First-principles data

- TiB2 in P6/mmm, AlB2-type structure, in shear on (0001) along [1-100], other stresses relaxed: DFT (r2SCAN) distance between the Ti-B neighbours that the load stretches most (at 17.5% shear strain) 2.633 Å, distance between the Ti-B neighbours that the load stretches most (at 21% shear strain) 2.692 Å, distance between the Ti-B neighbours that the load stretches most (at 24.5% shear strain) 2.753 Å, distance between the Ti-B neighbours that the load stretches most (at 28% shear strain) 2.812 Å, distance between the Ti-B neighbours that the load stretches most (at 31.5% shear strain) 2.865 Å, distance between the Ti-B neighbours that the load stretches most (at 35% shear strain) 2.918 Å